According to PBEsol, the (11-20) face of ZnSnN<sub>2</sub> (R3m) (film 10.2 angstroms in thickness) (remark: doubtful: it includes the strain energy of another functional's geometry) has a specific surface energy of 1.43 J/m².
According to MACE-MPA-0+D3(BJ) (machine-learned potential), a neutral Hf-on-Sn antisite (Hf<sub>Sn</sub>) in HfSnO<sub>4</sub> (Cmmm) (24 atoms per supercell, pure elements as reference) has an E<sub>f</sub> of -5.40 eV.
According to PBEsol, TbAl<sub>4</sub> (Imma) has a largest single-site spin moment (m<sub>max</sub>) of 5.901 μB.
According to PBE+D3(BJ), AgAlCl<sub>4</sub> (C2/m) has a volume of 22.3 Å3/atom.